Computed values

Task: estimate the B3LYP-D4/C-PCM result for the aqueous cleavage of the Si-O bond of Si(OPO(OH)2)(OSiH3)2-OSiH3 (a cluster model of SiO2) by water (microsolvated by 3 additional waters, in pure water, associative channel) (remark: this method missed its lab check).
Answer: Gibbs free energy rise ΔG (25 °C, between the two barrier-defining points of ωB97M-V) 67.9 kJ/mol

Q: What does B3LYP-D4/C-PCM give for the SiH₃–OSiH₃ + HF reaction in water (Si–O cleavage, cluster model of hydrogen silsesquioxane) (explicit solvation by 3 further H2O, 1 mol dm⁻³ etchant, by an associative mechanism) (remark: this method missed its lab check)?
A: The Gibbs free energy rise ΔG (25 °C, between the two barrier-defining points of ωB97M-V) is 61.9 kJ/mol.

Q: What does B3LYP-D4/C-PCM give for Si-O scission by HF with HCl (aqueous, SiO₂ modeled as the cluster Si(OSiH₃)F₂-OSiH₃) (with 3 extra water molecules treated explicitly, 1 mol L⁻¹ preassembled etchant, via an associative pathway) (remark: this method missed its lab check)?
A: The Gibbs free energy rise ΔG (25 °C, between the two barrier-defining points of ωB97M-V) is 57.2 kJ/mol.

Q: What does B3LYP-D4/C-PCM give for the aqueous cleavage of the Si-O bond of Si(OSiH3)2F-OSiH3 (a cluster model of SiO2) by HF with H3PO4 (3 further explicit waters, etchant at 1 mol/L, its parts already together, associative path) (remark: this method missed its lab check)?
A: The Gibbs free energy rise ΔG (25 °C, between the two barrier-defining points of ωB97M-V) is 60.8 kJ/mol.

Task: estimate the B3LYP-D4/C-PCM result for water attack facilitated by NH₃(aq) on the SiN_x model cluster Si(OH)₃-NH₂ with rupture of the Si–N bond (explicit solvation by 3 further H2O, 1 mol dm⁻³ etchant, by an associative mechanism) (remark: this method missed its lab check; ωB97M-V's Si-N barriers are far below those from measured etch rates).
Answer: Gibbs free energy rise ΔG (25 °C, between the two barrier-defining points of ωB97M-V) 41.9 kJ/mol

Q: What does B3LYP-D4/C-PCM give for the aqueous oxidation of the Si-Si bond of SiH(OSiH3)(SiH3)-SiH3 (a cluster model of silicon's native oxide) by H2O2 (3 additional explicit water molecules, 1 M etchant, stepwise oxidation) (remark: this method missed its lab check)?
A: The Gibbs free energy rise ΔG (25 °C, between the two barrier-defining points of ωB97M-V) is 97.4 kJ/mol.